According to r2SCAN+rVV10//rev-vdW-DF2, cyclo[CCHCHCHCHCH] adsorbed on Si-terminated tetragonal WSi2(112) precovered with 14.5 Si per nm² (1.24 nm² cell) (remark: the same calculation in rev-vdW-DF2 missed its lab check on clean surfaces; the surface itself rearranges; the layer rearranges into a lower form than its reference; the search may have missed a lower arrangement of the layer) has a formation energy (against CH4(g) and H2(g)) of 6.28 eV and a change in adsorption energy from the clean surface (positive if weaker) of -0.19 eV.
According to HSE, a defect pair of the gallium vacancy and sulfur replacing arsenic in cubic GaAs (charge -1, spin 1/2, about Cs symmetry, nucleus: As with 4 Ga at 2.45 to 2.47 Å, 4.16 Å from the atom with the most spin, mean of 2 alike) (remark: the isotropic part lacks core polarization; in a test radical the isotropic part was over 25% off the all-electron value) has a principal ⁷⁵As hyperfine value (smallest in size) of -0.87 MHz, a principal ⁷⁵As hyperfine value (middle in size) of -1.18 MHz and a principal ⁷⁵As hyperfine value (largest in size) of 28.8 MHz.
At the HSE level, tungsten replacing hafnium in ferroelectric orthorhombic HfO2 (net spin 1 μB at charge -5 and 0 μB at charge -6) (remark: one charge is never the lowest (negative U); the same atoms are lower as another defect; an unsure charge correction; such values missed their lab check) shows a relaxation energy (charge -5, from the geometry of charge -6) of 1.13 eV, a Huang Rhys factor (charge -5, from the geometry of charge -6) of 55, an effective phonon energy (charge -5, along the -5/-6 configuration coordinate) of 16 meV, a relaxation energy (charge -6, from the geometry of charge -5) of 1.15 eV, a Huang Rhys factor (charge -6, from the geometry of charge -5) of 40 and an effective phonon energy (charge -6, along the -5/-6 configuration coordinate) of 23 meV.
According to HSE, a defect pair of the oxygen vacancy and gallium replacing magnesium in MgO [Fm-3m, cubic] (charge 0, spin 1/2, about C4v symmetry, nucleus: O with 6 Mg at 2.10 to 2.11 Å, 4.51 Å from the atom with the most spin, mean of 4 alike) has a principal ¹⁷O hyperfine value (smallest in size) of -25.1 MHz, a principal ¹⁷O hyperfine value (middle in size) of -25.3 MHz, a principal ¹⁷O hyperfine value (largest in size) of -34.0 MHz and a core-polarization part of the isotropic ¹⁷O hyperfine coupling of 1.87 MHz.
According to a mean-field microkinetic model on optB88-vdW//rev-vdW-DF2 (worse than guessing on published processes), thermal ALD of Pt on Pt(111) from Pt(MeCp)(CH3)3, then O2 (doses: 10 Pa for 2 s then 100 Pa for 10 s, with 5 s purges) (remark: this model missed its lab check; the model has no sink for the precursor's carbon, so any that stays limits growth; no growth of Pt, with solid C favoured; that may be false, as this functional puts deposition too far uphill) has a net Pt growth per cycle (100 °C) of 0.011 atoms/nm².
At the ωB97M-V/SMD//B3LYP-D4 level, the first transition state in the aqueous cleavage of the Ge-O bond of Ge(OGeH3)2(OH)-OGeH3 (a cluster model of GeO2) by acid hydrolysis with H3O⁺ (3 further explicit waters, etchant at 1 mol/L, associative path; at this point: Ge-O forms and H transfer) shows a Ge-O Wiberg bond order (bond to the leaving group) of 0.58, an intrinsic atomic orbital charge on the central Ge of 1.73 e, an intrinsic atomic orbital charge on the leaving O of -0.81 e and a Ge-O Wiberg bond order (forming bond) of 0.20.
At the HSE level, a freestanding 2H-phase WS2 monolayer with one W atom replaced by Ta under 4% in-plane biaxial tension shows a most stable charge with Fermi level in mid gap of -1 e, a highest stable charge of 0.00 e and a lowest stable charge of -1 e.
According to HSE, a defect pair of a nickel interstitial defect and a substitutional sulfur dopant in c-Si (charge +1, spin 1/2, about C1 symmetry, nucleus: Ni with 1 S at 2.22 Å and 5 Si at 2.28 to 2.57 Å, part of the defect and with the most spin) has a net spin on the atom (in its Voronoi cell) of 0.271 electrons, a net s spin on the atom (in its PAW sphere) of 0.017 electrons, a net p spin on the atom (in its PAW sphere) of 0.004 electrons and a net d spin on the atom (in its PAW sphere) of 0.226 electrons.
At the HISS level, a Ga dangling bond (backed by two As and one O) near the interface of Al2O3 on cation-terminated In0.5Ga0.5As(001) (0.5 Å into the In0.5Ga0.5As from interface 2, the lower cation-terminated (001) face of In0.5Ga0.5As against Al2O3, total charge -1, reaction: Ga-H → H in one of that atom's back bonds) (remark: one path at one site in one model; the bonds that change differ from those named; not checked against measurements) shows an energy of the initial state relative to the neutral passivated site alone and an electron at the conduction edge of In0.5Ga0.5As of 0.75 eV, an energy of the transition state relative to the neutral passivated site alone and an electron at the conduction edge of In0.5Ga0.5As of 2.27 eV and an energy of the final state relative to the neutral passivated site alone and an electron at the conduction edge of In0.5Ga0.5As of 1.79 eV.
At the r²SCAN level, the interstitial-interstitial C–O complex in Mo [Im-3m, cubic] (108-site supercell, 2.90 Å apart, sharing 1 host neighbour, C beside 6 Mo, O beside 5 Mo) shows a change in the relaxation volume on pairing of -0.5 Å³, a largest displacement of a host atom of 0.41 Å, a Bader charge of C of -1.48 e, a shortest C-Mo distance of 1.97 Å, a Bader charge of O of -1.26 e and a shortest O-Mo distance of 1.96 Å.
At the DD-PBE0 level, interstitial H in amorphous In-Sn oxide (In:Sn = 9:1) (153-atom sample no. 4, Fermi level at the conduction band minimum, against ½H2) (remark: a learned potential made the glass; the activation energy is too high, to judge by measurements on In-Ga-Zn oxides) shows a lowest formation energy plus long-range migration barrier (charge +1) of 0.01 eV.
According to r2SCAN+rVV10, a shorted capacitor of wurtzite Al0.67Sc0.33N (0001) on Pt(111) and under Zr-ended ZrN(111) (8 cation planes thick, ordered alloy with zigzag chains of the rarer cation, fcc Pt and rock-salt ZrN strained to fit the film, abrupt single-domain model, polarized away from the top interface, at the interface that the polarization points away from) (remark: not checked against measurements) has an areal density of contacts from the film's N to the electrode's Zr of 10.9 per nm², a shortest length of contacts from the film's N to the electrode's Zr of 2.11 Å, a mean length of contacts from the film's N to the electrode's Zr of 2.14 Å, an areal density of contacts from the film's Sc to the electrode's Zr of 10.9 per nm², a shortest length of contacts from the film's Sc to the electrode's Zr of 3.25 Å and a mean length of contacts from the film's Sc to the electrode's Zr of 3.26 Å.
According to RPBE//rev-vdW-DF2, adsorbed Ni(PF3)4 on NiAl(110) (mixed Al/Ni termination, CH3CH(CH2)CH3 precoverage 1.8 nm⁻²) (1.64 nm² cell) (remark: the same calculation in rev-vdW-DF2 missed its lab check on clean surfaces) has an adsorption energy (negative if bound) of 0.20 eV and a change in adsorption energy from the clean surface (positive if weaker) of 0.02 eV.
At the rev-vdW-DF2 level, Zr(cyclo[C(CH2)CHCHCHCH]) adsorbed on Al-terminated D023-ZrAl3(110) shows a net Bader charge on the adsorbate of 0.30 e, a work function change on adsorption (one adsorbate per 1.47 nm²) of -0.22 eV and a highest harmonic wavenumber of the adsorbate of 3150 cm-1.
At the LAK on r2SCAN geometries level, an O atom (bonded to 1 In, 1 Ga and 1 Zn; 3.25 Å from the defect) at an O vacancy with one H 2.6 Å away (charge -1; as H on metal; the missing O was bonded to 3 In; the metals nearest to the vacant site are In at 1.5 Å, In at 2.0 Å, In at 2.3 Å, Ga at 3.1 Å and Zn at 3.2 Å) in amorphous In-Ga-Zn-O (In:Ga:Zn = 2:3:1) (remark: such values missed their lab check; a learned potential made the glass; metals trap two of the electrons, and in HSE06 such forms are almost never as stable as charge +1) shows a quadrupole coupling C_Q of ¹⁷O of 5.28 MHz.
At the r²SCAN level, vanadium replacing zinc in wurtzite ZnO (net spin 1 μB at charge +2 and 2 μB at charge +1) (remark: this method missed its lab check) shows a transition level above valence band (+2/+1) of 0.81 eV and a transition level below conduction band (+2/+1) of 0.44 eV.
At the rev-vdW-DF2//r2SCAN+rVV10 level, the reaction 1/2 O2(g) → O(surface) on Ge(111):H (1 ML H on the top Ge atoms) after adsorption of 1.6 O per nm² (1.25 nm² cell) (remark: r2SCAN+rVV10 missed its lab check on metals) shows a mean reaction energy (from zero up to this coverage) of -2.52 eV and a mean reaction energy (from 0.8 per nm² up to this coverage) of -2.55 eV.
At the r²SCAN level, O_i in amorphous InGaZnO4 generated with a cooling rate of 270 K/ps (at a site where it rests at charge 0 as a peroxide ion, with O bonded to Ga at 1.84 Å, Zn at 2.01 Å, and O bonded to In at 2.13 Å) (remark: a learned potential made the glass; not checked against measurements, and a related check on crystals missed; a single hole may be bound too weakly; one site in one model; a lower form of another sort isn't counted; the holes would rather be in the valence band) shows an effective correlation energy U of -0.64 eV.
According to GGA-PBEsol, B1-phase GaN with Zn occupying 16.7% and Ge occupying 16.7% of cation sites (stress-free, one quasi-random Ga32Zn8Ge8N48 cell) (remark: not checked against measurements) has a lattice constant a of 4.232 Å.
According to PBEsol on HSE06 geometries, a defect pair of zinc replacing aluminum and zinc replacing aluminum in wurtzite AlN [P63mc, hexagonal] (charge +1, spin 3/2, about Cs symmetry) has a net spin on all the Al atoms of 0.07 electrons, a net spin on all the N atoms of 2.69 electrons and a net spin on all the Zn atoms of 0.23 electrons.
According to r2SCAN+rVV10, a surface Zr atom (bonded to 7 O, and to O of the adsorbate; 1.2 Å below the adsorbate-free surface's top heavy atom) beside intact adsorbed CoCp(CO)2 on hydroxyl-covered monoclinic ZrO2(-111) with a bridging OH density of 4.5 × 10¹⁴ cm⁻² (coverage 0.75 per nm²) has a shortest bond length Zr-O of 2.09 Å, a longest bond length Zr-O of 2.42 Å and a bond length Zr-O (to the adsorbate) of 2.68 Å.
According to HSE06-D3(BJ)//r2SCAN+rVV10, the etch step (*O)SiF3 + HCl(g) + NH3(g) → *OH + NH3(g) + SiClF3(g) (HCl breaking the last Si-O back bond, with NH3 as the proton's relay; once the site has reacted with 1 HF) on (0001) face of alpha-quartz SiO2 bearing 9.7 geminal silanols per square nanometer (1.44 nm² cell) (remark: r2SCAN+rVV10 missed its lab check on barriers; a barrierless path may exist; a higher saddle may lie on the way; a proton is already shared or passed in the adsorbed state; the saddle covers only a later part of the step) has an activation barrier (from the adsorbed state) of 1.73 eV and an overall barrier (largest rise from any state to a later one, desorption included) of 1.73 eV.
According to r²SCAN, a Ga atom (bonded to 4 O; 3.67 Å from the defect) at an O vacancy with one H 3.8 Å away (charge -1; as H on metal; the missing O was bonded to 3 Ga; the metals nearest to the vacant site are Ga at 1.4 Å, In at 2.1 Å, Zn at 2.4 Å, Ga at 3.3 Å and Ga at 3.4 Å) in amorphous In-Ga-Zn-O (In:Ga:Zn = 1:3:2) (remark: not checked against measurements; a learned potential made the glass; metals trap two of the electrons, and in HSE06 such forms are almost never as stable as charge +1; without the cell's charged background, about 0.2 eV higher per unit of positive charge; with the core hole its sign may differ) has an initial-state Ga 1s binding-energy shift (relative to its element's mean in the defect-free film) of 0.18 eV and an initial-state Ga 1s binding-energy shift (relative to the same atom without the defect) of 0.12 eV.
At the rev-vdW-DF2 level, HCN adsorbed on Al/Cu-terminated η2-CuAl(001) (axes b < c < a) shows a zero-point energy change on adsorption of 0.05 eV, a net Bader charge on the adsorbate of -1.27 e, a work function change on adsorption (one adsorbate per 1.23 nm²) of 0.26 eV and a highest harmonic wavenumber of the adsorbate of 2809 cm-1.